Simulation summary

Calculations on the gas-phase protolysis MoO2Cl2 + CH3CH2OH → MoO2(CH3CH2O)Cl + HCl with CCSD(T)//ωB97X-D3(BJ) (remark: the same calculation in ωB97M-V missed its lab check on activation energies; its basis overbinds saddles with such heavy atoms, so the barrier is probably too low) yield a Δ‡H at 298 K (singlet PES, referenced to separated reactants) of 19.1 kJ/mol.

With harmonic transition-state theory on optB88-vdW//rev-vdW-DF2, we obtain for the reaction WF6* → WF5* + F* on Si-terminated tetragonal WSi2(112) precovered with 14.5 Si per nm² (1.24 nm² cell) (remark: the same calculation in rev-vdW-DF2 missed its lab check on clean surfaces' barriers; the search may have missed a lower arrangement of the layer; the saddle is mainly another motion than the bond's breaking; may be too fast, as any rise to the separated fragments isn't counted) a log₁₀ of the surface reaction probability per collision from the gas phase at 300 °C of -0.1.

Calculations on the gas-phase proton-transfer reaction Nb(NH2)2Cl3 + NH3 → Nb(NH2)3Cl2 + HCl with ωB97X-D3(BJ) yield a first reactant's reacting Nb–Cl bond length of 2.34 Å, a Nb–Cl Mayer bond order in the first reactant (reacting bond) of 1.02, a Hirshfeld charge of Nb in the first reactant of 0.81 e, a separation between the H and N atoms of the second reactant's reacting bond of 1.01 Å and a second-reactant Mayer bond order for the H–N bond that undergoes reaction of 1.00.

With optB88-vdW//rev-vdW-DF2, we obtain for the reaction CH3CH2I* → CH2CH2I* + H* on Ru(0001) precovered with 1.3 PhEt per nm² (1.59 nm² cell, PhEt: ethylbenzene) (remark: the same calculation in rev-vdW-DF2 missed its lab check on clean surfaces' barriers; a reactant or product has no intact minimum; the clean surface's cell may differ in width; the clean surface's value is doubtful; further bonds break past the saddle) a change in transition-state energy from the clean surface, with both energies relative to the gas of 0.19 eV.

Calculations on the C_Te defect in BiSbTe3 (P2/m) (ordered alloy structure, 1a position with a local environment of 4 Sb and 2 Bi at distances averaging 3.21 Å, each μ fixed at its elemental reference value) with hybrid DFT (HSE06) (remark: an unsure finite-size correction; not checked against measurements) yield a formation energy ΔE_f with the Fermi level at the center of the bandgap of 4.43 eV, a ground-state defect charge for E_F − E_V = E_g/2 of -2 e and a charge-state -2 formation energy (E_F at the VB maximum) of 5.07 eV.

With DFT (r2SCAN), we obtain for Zn_Ga-S_N in wurtzite gallium nitride (P6_3mc) (charge 0, Cs symmetry, atom: the defect's S, with 3 Ga and 1 Zn as neighbours) a highest single-atom vibrational wavenumber with all other atoms frozen of 389 1/cm, an Einstein wavenumber along the intermediate principal axis (all other atoms fixed) of 385 1/cm and a lowest vibrational wavenumber from the single-atom partial Hessian (all other atoms frozen) of 353 1/cm.

Calculations on an interstitial Rh atom in sp²-bonded a-BN (cell average, taking the minimum-energy configuration from each cell) with r2SCAN+rVV10 on r2SCAN geometries (remark: not checked against measurements; the glass is a bond-switching model; the guest binds to a flaw of the glass in some cells; inside a band) yield a (+/2+) double donor level above the valence band of -0.39 eV.

Calculations on Sn on Ga's site with added H near the interface of amorphous SiO2 on β-Ga2O3(-201) (2.6 Å into the β-Ga2O3 from interface 1) with DFT (r2SCAN) (remark: one site in one model; shallow levels aren't counted; includes a wider rearrangement of the stack) yield a favored defect charge state with the Fermi level at E_V of β-Ga2O3 of 2 e and a stable charge with the Fermi level at the CBM of β-Ga2O3 of 0.00 e.

With r2SCAN+rVV10, we obtain for a shorted capacitor of polar (Pca21) ZrO2 (001) between Ru(0001) electrodes (8 cation planes thick, hcp Ru strained to fit the film, abrupt single-domain model, polarization counted from cubic fluorite, polarized from bottom to top, with one O moved from the film's outermost layer into the electrode at the bottom interface, one per 80 Å², neutral cell, planes counted from the interface that the polarization points away from) (remark: not checked against measurements; the electrode is strained by up to 5.5%) a mean Bader charge per cation in cation plane 7 of 2.68 e and a mean Bader charge per cation in cation plane 8 of 2.42 e.

With HSE06 ΔSCF on r2SCAN geometries, we obtain for the v_S defect in zinc blende ZnS (F-43m) (charge 0, atom: Zn with 3 S at 2.26 Å, 2.7 Å from the defect) (remark: such values missed their lab check, which had only other elements) a Zn 2p core-level shift (CLS) referenced to the ideal bulk crystal of 0.63 eV.

Calculations on H_i-Nb_Hf in m-hafnium oxide (charge -1, spin 1/2, about C1 symmetry, nucleus: O with 3 Hf at 2.14 to 2.19 Å, 1 Nb at 2.25 Å and 1 H at 2.26 Å, 2.25 Å from the atom with the most spin) with DD-PBE0 on HSE06 geometries yield an isotropic ¹⁷O hyperfine constant A_iso of 2.36 MHz, an A_dip(¹⁷O) (A∥ = A_iso + 2A_dip) of -2.15 MHz, a nuclear quadrupole coupling constant of ¹⁷O of 0.90 MHz and a N↑ − N↓ in the atom's Voronoi cell of 0.016 electrons.

Calculations on one triplet O2 molecule in HfAl2O5 (amorphous) (at one cell's bottleneck, in a ring of 6 Al, 1 Hf and 7 O atoms, centred 1.85 Å from the nearest atom of the undisturbed glass, closest contact O to O 2.13 Å) with rev-vdW-DF2 on r2SCAN+rVV10 geometries (remark: not checked against measurements; a learned potential made the glass; bonds of the glass change; the search can miss sites where the gas takes an electron or reacts; for the intact gas, which may also react with the glass; the gas is partly an ion, which semilocal DFT favours; some of the gas's spin passes to the glass; one of the path's saddles is unconfirmed, so the barrier may be too low; a lower path may be missing) yield a permeation barrier (highest point on the lowest-barrier path through the glass, relative to the free gas) of 4.53 eV and a diffusion activation energy E_D (maximum along the most favourable pathway through the glass, measured from the most stable site) of 2.89 eV.

With HISS, we obtain for F on O's site in amorphous In-Ga-Zn oxide (In:Ga:Zn = 5:1:6) (at an O site originally bonded to Zn at 2.02 Å, Zn at 2.03 Å, In at 2.17 Å, In at 2.19 Å) (remark: a learned potential made the glass; not checked against measurements; one site in one model) a Fermi level, counted upwards from the conduction band minimum, at which the ion takes two electrons and parts into a neutral O vacancy and a distant ion (charge +1) of 0.76 eV.

With harmonic transition-state theory on optB88-vdW//rev-vdW-DF2, we obtain for the reaction Ir(CH2CHCH2)2* → Ir(CH2CHCH2)* + CH2CHCH2* on Ir(100) (remark: the same calculation in rev-vdW-DF2 missed its lab check on barriers; close to its periodic image, so may depend on the cell's size; an earlier saddle may be higher) a log10 of the forward rate coefficient in s⁻¹ at 200 °C of 9.5, a log10 of the forward rate coefficient in s⁻¹ at 300 °C of 10.0, a log10 of the forward rate coefficient in s⁻¹ at 400 °C of 10.3 and a lg(k_rev/s⁻¹) at 300 °C, site-normalised, unit coverages of 8.1.

Calculations on the O-transfer channel of the gas-phase CoCl2 + N2O reaction leading to CoOCl2 + N2 with transition-state theory with Eckart tunneling on PBE0-D3(BJ)//ωB97X-D3(BJ) (remark: the same calculation in ωB97M-V missed its lab check on rates; a far lower saddle may exist) yield a log₁₀ of the second-order rate constant (cm³ molecule⁻¹ s⁻¹) in the infinite-pressure limit at 100 °C of -32.7, a log₁₀ of the second-order rate constant (cm³ molecule⁻¹ s⁻¹) in the infinite-pressure limit at 200 °C of -28.2, a log₁₀ of the second-order rate constant (cm³ molecule⁻¹ s⁻¹) in the infinite-pressure limit at 300 °C of -25.3 and a log₁₀ of the second-order rate constant (cm³ molecule⁻¹ s⁻¹) in the infinite-pressure limit at 400 °C of -23.1.

With hybrid DFT (HSE06), we obtain for the Mn_Al defect in ScAl7N8 (Cm) (chemically ordered alloy, 2a site, 4 N neighbors, mean bond length 1.91 Å) (remark: this method missed its lab check on levels) a zero-phonon energy for electron capture at a centre of charge 0 of 3.25 eV, a lattice relaxation energy for electron capture by the 0 charge state of 0.96 eV, an average vibrational quantum for electron capture by a centre of charge 0 of 73 meV, a lower bound on the electron–phonon coupling strength (Huang–Rhys S) for electron capture at defect charge 0 of 13.2, a classical barrier for nonradiative electron capture in the 0 charge state of 1.37 eV and a peak emission energy E_em for electron capture at charge 0 (if radiative) of 2.29 eV.